Computed values

Pt2Pd5Al (Pbam), neutral Pd-on-Al antisite, 32-atom cell, from the pure elements / PBEsol / formation energy E_f 2.62 eV
YZrMo4 (F-43m), neutral Y-on-Zr antisite, 24-atom cell, from the pure elements / PBEsol / formation energy E_f 0.73 eV
Ge4SSeTe2 (R3m), neutral Ge-on-S antisite, 32-atom cell, from the pure elements / r2SCAN / formation energy E_f 1.62 eV
TaNbW2Co8 (P3m1), neutral Co vacancy (site 2 of 4), 36-atom cell, from the pure elements / r2SCAN (remark: doubtful: the cells may be in different spin or electronic states, so their differences needn't come from the stated change) / formation energy E_f -1.53 eV
ordered HfSe1.75Te0.25 (P3m1), neutral tellurium self-interstitial, supercell size: 36 atoms, reference: pure elements / rVV10 / formation energy E_f 2.48 eV
Cr4Mo5 (I4/mmm), neutral vacancy on the chromium sublattice, supercell size: 27 atoms, chemical potential limit: Cr-rich / LDA (remark: doubtful: it includes the strain energy of another functional's geometry) / formation energy E_f 2.92 eV
TiZr2S2Se4 (P3m1), neutral fluorine interstitial defect, supercell size: 36 atoms, reference: pure elements / rVV10 / formation energy E_f -2.09 eV
YAsTe (P4/nmm), neutral vacancy on the arsenic sublattice, supercell size: 48 atoms, reference: pure elements / SevenNet-l3i5 (machine-learned potential) / formation energy E_f 1.22 eV
Ni4PdV (F-43m), neutral vacancy on the vanadium sublattice, supercell size: 24 atoms, reference: pure elements / PBEsol / formation energy E_f 3.80 eV
Sc3ZrN4 (Pm-3m), neutral vacancy on the nitrogen sublattice (next to 4 Sc and 2 Zr), supercell size: 32 atoms, reference: pure elements / rev-vdW-DF2 (remark: doubtful: it includes the strain energy of another functional's geometry) / formation energy E_f 4.27 eV
Ir2Ca3B (C2/c), neutral vacancy on the calcium sublattice (3-fold site), supercell size: 24 atoms, reference: pure elements / LDA (remark: doubtful: it includes the strain energy of another functional's geometry) / formation energy E_f 2.99 eV
ZnY6GeN8 (P-42m), neutral yttrium self-interstitial, supercell size: 32 atoms, reference: pure elements / PBEsol (remark: doubtful) / formation energy E_f -1.48 eV